Task: estimate the ωB97M-V//PBE0-D3(BJ) result for the gas-phase reaction Si(NEt2)(OMe)3 → Si(NEt2)(OMe)2 + OMe (remark: not checked against measurements).
Answer: BDE_298 514.3 kJ/mol, free energy change ΔG for the reaction at 298 K, 1 bar 459 kJ/mol, free energy change ΔG for the reaction at 500 K, 1 bar 421 kJ/mol and free energy change ΔG for the reaction at 700 K, 1 bar 383 kJ/mol

Q: What does r2SCAN-D4//PBE0-D3(BJ) give for the gas-phase reaction SiH2Et2 → SiHEt2 + H?
A: The BDE_298 is 371.7 kJ/mol.